formula, case, functional, "shortest interfacial N-Ru bond, adsorbate N to substrate Ru [angstrom]"
"NH3/Ru(10-10), clean surface", "not dissociated, surface concentration 1.09E14 cm-2", rev-vdW-DF2, 2.19